Computed values

| Formula | Functional | Energy from the start [eV] |
|---|---|---|
| Si: the Si(001) surface with 1 C, 1 Si, 1 Sn and 2 H added, structure df902f | DFT (r2SCAN) | -2.64 |